Computed values

GGA-PBE run on MgCdZn2O4 (Pm, monoclinic), Au on the Mg site, substitution level 1/4 finished: total magnetization of the cell = 0.941 μ_B, largest on-site spin moment = 0.265 μ_B